Computed values

AuSn2 (space group I4/mmm), (001) surface, 12.9 Å film
functional: rev-vdW-DF2
work function Φ: 4.35 eV

monoclinic NbW₂S₆ (niobium tungsten sulfide) (space group Cm), atomically thin sheet, 2 layers
functional: DFT-LDA
work function Φ: 6.11 eV

SnGeSi2O8 (space group P1)
functional: PBE+D3(BJ)
volume per atom: 16.4 Å3/atom

monoclinic Ru₂CoPtSi₈ (ruthenium cobalt platinum silicide) (space group P2/m)
functional: DFT-LDA
average bond length from Ru to its 8 closest atoms: 2.417 Å